Simulation summary

| Crystal | Space group | Method | Remark | Result |
|---|---|---|---|---|
| WN (0001) [P-6m2] grown on Na2Te (111) [Fm-3m], lattice match 2 | - | r2SCAN+rVV10 | this method failed a lab check: work of separation | work of separation 1.02 J/m² |
| rhombohedral Y2(O2)3 | R-3c | r2SCAN meta-GGA | - | bulk modulus 132 GPa |